Calculated properties

rev-vdW-DF2 gives the band of the symmetric C-H stretch of CH3 bonded to Al (5 modes per cell) at the reacting site after the step O-SiMe3* + Al2Me6 → O-Al2Me5* + SiMe4 (earlier: SiMe3(NMe2) binds at O-H and loses NMe2 as HNMe2) on (0001)-oriented α-Al₂O₃ with a hydroxylated surface (15.3 bridging OH sites/nm²) (1.4 nm² surface cell) (remark: not checked against measurements; the product may have lower forms) a surface-normal component of the infrared intensity per cell of 17 km/mol.